diamond-cubic Ge (Fd-3m), interstitial Mo, in the growth that favours it most, with chemical potentials relative to the elements of -0.43 eV for Mo
functional: r2SCAN with HSE06 band edges
remark: an unsure finite-size correction; a lower state may be missing; the defect may not keep this charge in a larger cell; not checked against measurements
E_f(q = +3, E_F = E_VBM): 4.60 eV

aqueous cleavage of the In-O bond of [In(OH)3-OSi(OH)3]⁻ (a cluster model of a silicate of In) by F⁻, with 3 extra explicit water molecules and 1 M etchant, route where the new group first attaches to the metal
functional: ωB97M-V/SMD//B3LYP-D4
remark: this method missed its lab check; the change with temperature is unreliable; continuum solvation is poor at so high a charge; the metal has fewer neighbors than in many solids, so may react far more easily than its film; the metal may hold too few waters; ωB97M-V's barriers on metals are below measured ones; forms with a further bridge, which can be much lower, were left out
largest free energy barrier at 80 °C measured from the reactants or any preceding minimum: 55.0 kJ mol⁻¹
log10 k (Eyring, per bond, k in s⁻¹, 80 °C, 1 M etchant): 4.7

a-HfO2 (6.7 OH/nm²), surface Hf atom (bonded to 6 O, and to O of the adsorbate; 3.1 Å below the adsorbate-free surface's top heavy atom) beside reacted hexafluoroacetylacetone (enol) (split into C5HF6O2 (on Hf) and H (on O)), surface concentration Γ = 0.84 nm⁻²
functional: HSE06 ΔSCF on r2SCAN+rVV10 geometries
remark: its lab check passed, but had no case like this; one small patch, and a learned potential made the glass; other products may be lower; less sure for a transition metal in a compound
XPS chemical shift of Hf 4f7/2 from the substrate component: 0.69 eV

Mo(110) + 5.4 Cl nm⁻² (terrace), etch step *MoCl3 + *Cl → MoCl4(g) (the Mo is an adatom, and takes Cl from the terrace), periodic surface cell, 1.12 nm² in area
functional: RPBE//r2SCAN+rVV10
remark: not checked against measurements
ΔE_rxn with the product adsorbed in its lowest-energy form found: -0.80 eV